Simulation summary

Compound, Symmetry, Method, Result, expt.
RbTl3Br4, P3m1, r²SCAN, theoretical density 5.31 g/cm3; energy relative to competing phases 38 meV per atom; cohesive energy of the solid 2.73 eV/atom, -
Na3Pb5, I4_122, r²SCAN, theoretical density 7.98 g/cm3; energy relative to competing phases 23 meV per atom; cohesive energy of the solid 2.36 eV/atom; DOS(EF) 0.41 per eV per atom, -
Y2NiBC2, P4/nmm, r²SCAN, theoretical density 5.53 g/cm3; energy relative to competing phases 136 meV per atom; cohesive energy of the solid 6.16 eV/atom; DOS(EF) 0.50 per eV per atom, -
Zr3Si2O4, I4/mmm, PBE, theoretical density 5.25 g/cm3; energy relative to competing phases 194 meV per atom; cohesive energy of the solid 6.77 eV/atom; DOS(EF) 0.38 per eV per atom, -
Al3O3N, Imm2, r²SCAN+D4, theoretical density 3.76 g/cm3; energy relative to competing phases 81 meV per atom, "Al3O3N (cubic, Fd-3m): density = 3.78 g/cm³ (calculated from lattice parameter)"
LiFe3O5, P2_1, PBE, theoretical density 3.48 g/cm3; energy relative to competing phases 42 meV per atom; cohesive energy of the solid 4.97 eV/atom, -
defect chalcopyrite HgGa2S4, -, r²SCAN, theoretical density 4.85 g/cm3; energy relative to competing phases -28 meV per atom; cohesive energy of the solid 3.24 eV/atom, density = 5 g/cm³ (defect chalcopyrite)
Be2SiS4, I-42m, r²SCAN, theoretical density 2.42 g/cm3; energy relative to competing phases 42 meV per atom; cohesive energy of the solid 4.42 eV/atom, -
TiVO3N, C2/m, r²SCAN, theoretical density 3.79 g/cm3; energy relative to competing phases 218 meV per atom; cohesive energy of the solid 6.12 eV/atom, -
Rb2In3, I4/mmm, r²SCAN, theoretical density 4.49 g/cm3; energy relative to competing phases -11 meV per atom; cohesive energy of the solid 2.01 eV/atom, -
MgC2, C2/c, r²SCAN, theoretical density 1.67 g/cm3; energy relative to competing phases 339 meV per atom; cohesive energy of the solid 5.31 eV/atom, "MgC2 (tetragonal, P42/mnm): density = 2.07 g/cm³"
Sr2Ir2SnC, Immm, r²SCAN, theoretical density 8.20 g/cm3; cohesive energy of the solid 5.35 eV/atom; DOS(EF) 0.17 per eV per atom, -
Fe2AsF3, P-1, r²SCAN+U, theoretical density 3.78 g/cm3, -
Pb2O3, P2_1/c, r²SCAN, theoretical density 9.82 g/cm3; energy relative to competing phases 9 meV per atom; cohesive energy of the solid 3.93 eV/atom, density = 10.05 g/cm³ (298 K)
Ba2IrO5, P4/mmm, r²SCAN+rVV10, theoretical density 6.80 g/cm3; energy relative to competing phases 93 meV per atom; cohesive energy of the solid 5.32 eV/atom, -
KNiMnF6, Imma, r²SCAN+U, theoretical density 3.31 g/cm3, -